1. ordered MgSe$_{0.75}$S$_{0.25}$ [Pm$\bar{3}$m]: PBE crystallographic density D$_x$ 3.781 g cm⁻³, ⟨d$_{NN}$⟩ 2.719 angstrom, unit-cell parameter a 5.438 angstrom, average nearest-neighbor distance around S (CN = 6) 2.719 angstrom, average nearest-neighbor distance around Se (CN = 6) 2.719 angstrom
2. hcp Al(10$\bar{1}$0) surface [P6$_3$/mmc], 9.8-Å-thick slab: PBEsol ⟨d$_{NN}$⟩ 2.810 angstrom, slab thickness d between the centres of the outermost atoms 8.026 angstrom, shortest interatomic distance 2.805 angstrom
3. MgZnSe2 [P3m1], (11-20) surface, 8.2 Å film: PBE0@PBE calculated E$_{gap}$ 4.11 eV
4. Mo3ReS6Se2 [Cm], Cl substituting for S (site 1 of 6), 8.33% Cl: r2SCAN+rVV10 mean density of states in a window of roughly ±0.4 eV centred on E$_F$ 0.155 states/eV per atom
5. thortveitite-type In2Ge2O7 [C2/m], (110) surface, 10.6 Å film: HSE06@PBE E$_{vac}$ − E$_{VBM}$ 8.81 eV
6. PdNiSi [P31m], Sb atom occupying a Si lattice site (next to 6 Ni and 3 Pd), 1/9 substitution: PET-OMAD-S (machine-learned potential) ΔE$_{sub}$ 2.11 eV
7. InGa2AlO6 [Cm]: PBE electron effective mass 0.26 m0
8. Cd2Sn3O8 [C2/m]: SCAN electron effective mass 0.23 m0